[PBEsol] LaAuSi in I-4m2 (remark: doubtful): ρ_0λ along c = 33.91 10⁻¹⁶ Ω m²
[r2SCAN] HfCu2Si2 in I4/mmm: ρ_0λ along c = 35.42 10⁻¹⁶ Ω m²
[r2SCAN] Au2SbTe in P-6m2, keeping the Cu2SbTe lattice: ρ_0λ along c = 8.783 10⁻¹⁶ Ω m²
[PBEsol] LaHfPd2Ga2 in P-3m1: ρ_0λ along c = 13.95 10⁻¹⁶ Ω m²